Calculated properties

| crystal | symmetry | case | method | remark | result | experiment |
|---|---|---|---|---|---|---|
| HfSiO4 | F-43m | (110) surface, 11.7 Å film | DFT (PBE) | - | γ_surf 1.5 J/m^2 | - |
| MoPt2-type VPt2 | - | (001) slab, 16.8-Å-thick slab | PET-MAD-S 1.6 (machine-learned potential) | - | γ_surf 2.1 J/m^2 | - |
| Ga2AlN3 | P3m1 | (11-20) surface, 6.4 Å film | RPBE | - | E_vac − E_CBM 3.8 eV | - |
| As1 Mn1 O3 | #160 | - | PET-OMat-S (machine-learned potential) | - | cell volume per atom 14 Å³ per atom | - |
| As1 Ga1 In1 N1 | #160 | (11-20) slab, 7.6-Å-thick slab | r2SCAN meta-GGA | - | computed direct band gap 0.828 eV | - |
| ordered Cd0.5Mg0.5S0.5Se0.5 | #156 | (11-20) slab, 4.2-Å-thick slab | DFT (PBE) | - | E_vac − E_CBM 3.4 eV | - |
| Cd3 S2 Se1 | #156 | selenium-site arsenic (site 2 of 2), 1 out of 6 | DFT (PBEsol) | doubtful: the moment doesn't fit the electron count, so bands are partly filled on this k-mesh | computed max. energy gap near E_F 0.276 eV; computed highest occupied to lowest unoccupied eigenvalue gap 0.000 eV | - |
| F1 H2 K9 Te3 | #164 | tellurium-site antimony (site 2 of 2), 1 out of 6 | PBE+D3 | - | total magnetic moment per cell 1 μB; largest local magnetic moment (spin contribution) 0.267 μB | - |
| C1 Hf3 N2 | #71 | (010) slab, 4.6-Å-thick slab | DFT (PBEsol) | - | work function Φ 2.1 eV | - |
| stishovite (SiO2) | - | (100) slab, 6.3-Å-thick slab | DFT (PBE) | - | E_vac − E_VBM 8.7 eV | SiO2 (amorphous): ionisation energy 9.4 eV |
| Co2 Ni3 Si10 | #12 | nickel-site platinum (site 2 of 2), 1 out of 6 | DFT (PBE) | - | density of electronic states g(E) within roughly 0.4 eV on either side of the Fermi level 0.193 states/eV per atom | - |
| ordered HfSn0.5Si0.5O4 | #119 | - | LAK | doubtful: the cell and its end members may not have kept one structure | energy of mixing ΔE_mix (reference states: HfSiO4 and HfSnO4, both in space group I41/amd) 33.33 meV per atom | - |
| beta-Ge3N4 | - | (0001) slab, 4.6-Å-thick slab | DFT (PBE) | - | computed direct band gap 0.467 eV | - |
| MgZnO2 | Cm | (010) surface, 6.5 Å film | DFT (PBEsol) | - | E_vac − E_VBM 5.7 eV | - |
| Bi1 Li2 Lu1 S4 | #12 | (010) slab, 9.6-Å-thick slab | DFT (PBEsol) | - | γ_surf 0.8 J/m^2 | - |
| S4 W1 Zr1 | - | free-standing 2D crystal | HSEsol | - | computed VBM–CBM gap 0.0 eV | - |
| As1 P1 Sn1 Zn1 | #160 | (11-20) slab, 8.3-Å-thick slab | DFT (PBE) | - | E_vac − E_CBM 4.5 eV | - |
| Ag1 Cu1 Ni4 Sb1 Sn1 | #119 | - | PET-OMat-S (machine-learned potential) | - | bulk elastic modulus 136 GPa | - |
| Mg2Zn2TeSe3 | R3m | - | MACE-MPA-0 (machine-learned potential) | - | cell volume per atom 27 Å³ per atom | - |
| ordered Mg0.5Zn0.5WO4 | #3 | neutral tungsten monovacancy (site 2 of 2), calculated in a cell of 24 atoms | DFT (PBE) | - | average nearest-neighbor outward relaxation at the defect site -0.202 Å; maximum displacement of a host atom from its unrelaxed position 1.688 Å | - |
| Mo1 Pd1 S6 Ti1 | #8 | free-standing 2D crystal, layer count 1 | PBE+D3(BJ) | - | computed VBM–CBM gap 0.0 eV | - |
| Re2 Sc1 Ta3 | #44 | - | PET-OMAD-S (machine-learned potential) | - | bulk elastic modulus 203 GPa | - |
| Ba2 Ca15 Sr1 | #12 | - | r2SCAN meta-GGA | - | formation energy from the elements 0.0 eV/atom | - |
| Al2 O3 | #160 | (11-20) slab, 7.5-Å-thick slab | HSE06@PBE | - | E_vac − E_VBM 8.0 eV | - |
| ordered Hf0.5Ti0.5O2 | - | (001)-cut slab, around 7 Å in thickness, indices relative to the ordered structure's axes, outermost O exchanged for Te | DFT (PBEsol) | - | E_vac − E_VBM 5.2 eV | - |
| ordered Rb1.5K0.5SeBr6 | #115 | - | DFT (PBE) | - | CBM effective mass 0.42 m_e | - |
| C1 Na2 O3 | #12 | carbon-site boron, B doping level: 12.5% | HSEsol | - | computed max. energy gap near E_F 4.426 eV; computed highest occupied to lowest unoccupied eigenvalue gap 1.442 eV; total magnetic moment per cell 1 μB; largest local magnetic moment (spin contribution) 0.277 μB | - |
| HfNb2Mo3N6 | P-62m | - | PET-OMat-S (machine-learned potential) | - | G_H 186.1 GPa; Young's modulus (Voigt–Reuss–Hill average) 468.2 GPa; largest normal-mode wavenumber at the simulation cell's Brillouin-zone center 599.2 1/cm; energy of mixing ΔE_mix (reference states: NbMoN2 and HfMoN2, both in space group P-6m2) -17.90 meV per atom; Hill-averaged Poisson ratio 0.258; isotropic aggregate V_P 7.751 km/s | - |
| romarchite (SnO) | - | neutral oxygen monovacancy, supercell size: 32 atoms, chemical potential limit: Sn-rich | PBE+D3(BJ) | - | E_f 1.2 eV | - |
| S1 Sb2 Se1 Te1 | - | neutral selenium monovacancy in a sheet, calculated in a cell of 35 atoms | DFT (PBEsol) | doubtful | E_vac − E_VBM 5.2 eV | - |
| Al1 Th2 | - | (101)-cut slab, approximately 11 Å thick, with Sc on the outermost Th sites | r2SCAN+SOC | - | work function Φ 3.4 eV | - |
| C1 Ge1 Si10 | #8 | - | r2SCAN meta-GGA | - | computed VBM–CBM gap 0.2 eV | - |